Calculated properties

VO4Cl (No. 4) / r2SCAN+rVV10 / density: 3.16 g/cm³ / energy above competing phases: 200 meV/atom / cohesive energy: 4.25 eV/atom
Ag2LiCs3Te3 (No. 156) / r²SCAN / density: 4.89 g/cm³ / energy above competing phases: 15 meV/atom / cohesive energy: 2.73 eV/atom
chlorine (Cl) (No. 64) / r2SCAN+D3 / calculated band gap: 2.61 eV
GaZr2Sc (No. 123) / PET-OMat, quasi-harmonic to first order (on a structure that the potential relaxed and DFT didn't) / mean linear thermal expansion at 300 K by a learned potential: 10.3 10⁻⁶/K / mean Grüneisen parameter at 300 K by a learned potential: 1.37 / thermal expansion along a at 300 K by a learned potential: 5.4 10⁻⁶/K / thermal expansion along b at 300 K by a learned potential: 5.4 10⁻⁶/K / thermal expansion along c at 300 K by a learned potential: 20.2 10⁻⁶/K